DFT results

Mg1 O6 Rh1 Sr2 (001) surface (No. 87), Sr2O2 termination above MgRhO4 and, on the other side, MgRhO4 termination above Sr2O2 | DFT (r2SCAN) | averaged surface energy E_surf 1.22 J m⁻² | isotropic part of the mean tensile surface stress 1.4 N/m
C15 LaNi2 (111) surface (No. 227), Ni termination above La and, on the other side, La termination above 3 Ni | DFT (r2SCAN) | averaged surface energy E_surf 1.21 J m⁻² | isotropic part of the mean tensile surface stress 3.9 N/m
Fe1 Mn1 Sc1 (011) surface (No. 74), Fe termination above Sc and, on the other side, Sc termination above Mn2Fe | DFT (r2SCAN) | averaged surface energy E_surf 1.93 J m⁻² | isotropic part of the mean tensile surface stress 0.7 N/m
L12 ScAl3 (100) surface, ScAl termination above 2 Al and, on the other side, 2 Al termination above ScAl | DFT (r2SCAN) | averaged surface energy E_surf 1.44 J m⁻² | isotropic part of the mean tensile surface stress 1.8 N/m
Sr2Al6O11 (Pnnm), (010) surface, ending in 2 Al over O and, on the other side, ending in Sr over SrO2 | DFT (r2SCAN) | averaged surface energy E_surf 1.62 J m⁻² | position of filled surface states above the valence band edge 0.63 eV | energy of the lowest unoccupied surface state below the CBM 1.36 eV | isotropic part of the mean tensile surface stress -0.1 N/m
In1 Nb6 Sb1 (110) surface (No. 200), InSb termination above 2 Nb and, on the other side, 2 Nb termination above 2 Nb and 2 Nb | DFT (r2SCAN) | averaged surface energy E_surf 2.06 J m⁻² | isotropic part of the mean tensile surface stress 3.1 N/m
SrMg2 Laves phase (10-11) surface, 2 Mg termination above Mg and, on the other side, Sr termination above Sr and Mg | DFT (r2SCAN) | averaged surface energy E_surf 0.68 J m⁻² | isotropic part of the mean tensile surface stress 0.2 N/m
Dy1 Mn12 (100) surface (No. 119), Mn termination above Mn and 4 Mn and, on the other side, DyMn4 termination above Mn | DFT (r2SCAN) | averaged surface energy E_surf 1.72 J m⁻² | isotropic part of the mean tensile surface stress 0.0 N/m
Cr3 N1 Nb3 (111) surface (No. 227), 3 Nb termination above CrN3 and, on the other side, 3 Cr termination above 3 Nb | DFT (r2SCAN) | averaged surface energy E_surf 2.37 J m⁻² | isotropic part of the mean tensile surface stress 0.8 N/m
Ir4 Ta3 W1 (010) surface (No. 47), TaWIr2 termination above Ta2Ir2 and, on the other side, Ta2Ir2 termination above TaWIr2 | DFT (r2SCAN) | averaged surface energy E_surf 3.36 J m⁻² | isotropic part of the mean tensile surface stress 4.4 N/m
Mn4As3 (C2/m), (001) surface, ending in half a plane of Mn over As, Mn, As, Mn and Mn and, on the other side, ending in half a plane of Mn over MnAs | DFT (r2SCAN) | averaged surface energy E_surf 0.79 J m⁻² | isotropic part of the mean tensile surface stress 0.4 N/m
Sc3RuC4 (C2/m), (20-1) surface, ending in Sc over 2 C, Sc and Ru and, on the other side, ending in 2 C over Sc and Ru | DFT (r2SCAN) | averaged surface energy E_surf 2.35 J m⁻² | isotropic part of the mean tensile surface stress 0.4 N/m
In2AlN3 (Cmc21), (110) surface, ending in InAlN over N and, on the other side, ending in N over In | DFT (r2SCAN) | averaged surface energy E_surf 1.77 J m⁻² | isotropic part of the mean tensile surface stress -0.2 N/m
Al2 La1 Pd2 (001) surface (No. 129), Al termination above 2 Pd and, on the other side, La termination above Pd | DFT (r2SCAN) | averaged surface energy E_surf 1.31 J m⁻² | isotropic part of the mean tensile surface stress 1.9 N/m
Co2 Ge1 N1 Sr1 (001) surface (No. 63), SrGe termination above Co and, on the other side, Co termination above N | DFT (r2SCAN) | averaged surface energy E_surf 1.54 J m⁻² | isotropic part of the mean tensile surface stress 0.7 N/m
wilkmanite (Ni3Se4), (20-1) face, a half-occupied layer of Ni termination above Se | DFT (r2SCAN) | averaged surface energy E_surf 0.53 J m⁻² | isotropic part of the mean tensile surface stress 1.5 N/m